{"formula": "AgCaCl4Cu", "sg": "P2_1/c, No. 14", "xc": "r²SCAN", "average volume per atom [Å^3/atom]": 24.4}
{"formula": "HgMg2O3", "sg": "C2/m, No. 12", "xc": "r2SCAN+rVV10", "enthalpy of formation [eV/atom]": -2.15}
{"formula": "Cu2NiS5W", "sg": "I-42m, No. 121", "xc": "r2SCAN+rVV10", "ρ [g/cm3]": 4.89, "energy above the lowest-energy combination of other phases [meV/atom]": 78, "cohesive energy (E_coh) [eV/atom]": 4.58, "D(EF) [per eV per atom]": 0.20}
{"formula": "Ba2O6PtSi", "sg": "Pnma, No. 62", "xc": "r²SCAN", "computed Eg (direct) [eV]": 2.00}
{"formula": "Ni2Pd6Te", "sg": "I4/mmm, No. 139", "xc": "PBEsol", "remark": "the magnetic order is undecided", "net magnetic moment μ [μB per atom]": 0.27}
{"formula": "LiN4Ta3(011) slab", "sg": "Pmma, No. 51", "xc": "r²SCAN", "specific surface energy [J/m²]": 2.22}
{"formula": "AsSbZr", "sg": "P2/m, No. 10", "xc": "r2SCAN+rVV10", "enthalpy of formation [eV/atom]": -0.83}
{"formula": "Fe3Si2Y(11-22) slab", "sg": "P6/mmm, No. 191", "xc": "r²SCAN", "work function [eV]": 3.91}
{"formula": "BBeCo", "sg": "Pna2_1, No. 33", "xc": "r²SCAN", "bulk modulus B0 [GPa]": 237}
{"formula": "PdV2Zn", "sg": "P4/mmm, No. 123", "xc": "PBEsol", "net magnetic moment μ [μB per atom]": 0.00}
{"formula": "Ca2Cu2Te3", "sg": "Pnma, No. 62", "xc": "r²SCAN", "average volume per atom [Å^3/atom]": 26.4}
{"formula": "VB2O4", "sg": "C2/c", "xc": "r2SCAN+U", "average volume per atom [Å^3/atom]": 8.0}
{"formula": "MoO5Sr2", "sg": "P2_1/c, No. 14", "xc": "r2SCAN+rVV10", "net magnetic moment μ [μB per atom]": 0.00}
{"formula": "GeY7", "sg": "Pnma, No. 62", "xc": "r²SCAN", "net magnetic moment μ [μB per atom]": 0.45}
{"formula": "BeMgTe4Zn2", "sg": "I-4, No. 82", "xc": "r²SCAN", "net magnetic moment μ [μB per atom]": 0.00}
{"formula": "O5SiSn3", "sg": "C2, No. 5", "xc": "r2SCAN+rVV10", "enthalpy of formation [eV/atom]": -1.95}
{"formula": "MgN2Zr", "sg": "I4_1/amd, No. 141", "xc": "r²SCAN", "bulk modulus B0 [GPa]": 198}
{"formula": "BaIn2Se4", "sg": "Pnma", "xc": "r²SCAN", "enthalpy of formation [eV/atom]": -1.20}
{"formula": "Ag3O4PdY", "sg": "R3, No. 146", "xc": "r2SCAN+rVV10", "net magnetic moment μ [μB per atom]": 0.00}
{"formula": "PtTe4Ti2", "sg": "C2/m, No. 12", "xc": "r2SCAN+rVV10", "ρ [g/cm3]": 7.06, "energy above the lowest-energy combination of other phases [meV/atom]": 35, "cohesive energy (E_coh) [eV/atom]": 4.47, "D(EF) [per eV per atom]": 0.28}
{"formula": "AgCu2O4Sb", "sg": "P-1, No. 2", "xc": "r2SCAN+rVV10", "enthalpy of formation [eV/atom]": -0.87}
{"formula": "Bi2O6ZnZr", "sg": "Cc, No. 9", "xc": "r2SCAN+rVV10", "computed band gap [eV]": 2.75}
{"formula": "chromium disulfide (CrS2)", "sg": "Fd-3m, No. 227", "xc": "r²SCAN", "largest local moment [μB]": 2.46, "Js [T]": 0.45, "Fermi-level spin polarization magnitude [%]": 78, "energy change from FM to the most stable non-FM ordering [meV per magnetic atom]": 69}
{"formula": "PtSi2As4", "sg": "P-3", "xc": "r2SCAN+rVV10", "ρ [g/cm3]": 6.18, "energy above the lowest-energy combination of other phases [meV/atom]": 74, "cohesive energy (E_coh) [eV/atom]": 4.25}